double perovskite Ba2CaIrO6 (+2.4% [001] uniaxial strain, lateral dimensions fixed) was studied in PET-OMat-S (machine-learned potential) (remark: not the ground state), where its ΔE vs. the undeformed cell equals 5.215 meV per atom and its axial stress under uniaxial loading (tensile positive) equals 4.380 GPa.

Within SevenNet-0 (machine-learned potential), magnetite (Fe3O4) [Fd-3m] (-2.4% equibiaxial strain in (001)) (remark: not the ground state) is found to have a ΔE vs. the undeformed cell of 5.211 meV per atom and an average in-plane stress (tensile positive) of -3.215 GPa.